r2SCAN run on NiCo4S8 in F-43m, No. 216 finished: V_zz at the Co nucleus = -1.48 ×10²¹ V/m², EFG asymmetry parameter η at the Co site = 0.00, unsigned quadrupole coupling constant (QCC) of Co = 15.0 MHz, Co NQR frequency ν_NQR (highest line) = 3.22 MHz
r²SCAN+U run on MnWF6 in R-3 finished: V_zz at the F nucleus = 10.2 ×10²¹ V/m², EFG asymmetry parameter η at the F site = 0.18
r²SCAN+rVV10 run on K4PbSi2Se6 in C2, No. 5 finished: V_zz at the Pb nucleus = -0.85 ×10²¹ V/m², EFG asymmetry parameter η at the Pb site = 0.89, V_zz at the Si nucleus = -3.13 ×10²¹ V/m², EFG asymmetry parameter η at the Si site = 0.08
r2SCAN run on ScHf2AgN in P4/mmm, No. 123 finished: V_zz at the Sc nucleus = -5.43 ×10²¹ V/m², EFG asymmetry parameter η at the Sc site = 0.00, unsigned quadrupole coupling constant (QCC) of Sc = 28.9 MHz, Sc NQR frequency ν_NQR (highest line) = 6.19 MHz, V_zz at the Hf nucleus = -35.1 ×10²¹ V/m², EFG asymmetry parameter η at the Hf site = 0.29